{"compound": "Fe2AgIO6", "space_group": "R3, rhombohedral", "method": "r2SCAN+rVV10", "volume [Å³ per atom]": 12.0}
{"compound": "LaTa2Ge2", "space_group": "I4/mmm", "method": "DFT-LDA", "volume [Å³ per atom]": 19.8}
{"compound": "MgScIrRh", "space_group": "F-43m", "method": "DFT-LDA", "volume [Å³ per atom]": 14.9}
{"compound": "B4P3Sb", "space_group": "P3m1, trigonal", "system": "-0.5% uniaxial deformation along [1-100]", "method": "DFT (PBEsol)", "volume [Å³ per atom]": 13.0}
{"compound": "ordered GaAs0.5Sb0.5", "space_group": "Cm, monoclinic", "system": "+1.5% uniaxial deformation along [100]", "method": "r2SCAN+D4", "volume [Å³ per atom]": 25.6}
{"compound": "GaScCs2Te4", "space_group": "C2, monoclinic", "method": "r2SCAN meta-GGA", "volume [Å³ per atom]": 43.6}
{"compound": "Ni4Pt4Sr3Ba", "space_group": "Pmm2, orthorhombic", "method": "MACE-MPA-0 (machine-learned potential)", "volume [Å³ per atom]": 19.2}
{"compound": "MoNb7Al4", "space_group": "I4/mmm, tetragonal", "method": "SevenNet-l3i5 (machine-learned potential)", "remark": "doubtful: it relaxed to a cell whose proportions differ from the given one's by over 8%", "volume [Å³ per atom]": 17.3}